Simulation summary

When the band of the antisymmetric W-F stretch of F bonded to W (mixed with the motion of the slab's own bonds; the higher in wavenumber of 2 such; 2 modes per cell) at the reacting site after the step O-SiMe3* + WF6 → O-WF5* + SiMe3F (earlier: SiMe3(NMe2) binds at O-H and loses NMe2 as HNMe2) on α-cristobalite SiO2(101) surface with 4.9 single silanol groups per nm² (cell area 1.6 nm²) is calculated with r²SCAN+rVV10 (remark: the product may have lower forms; less sure, as it couples to atoms that were held), the share of the named motion in the band is 57 %.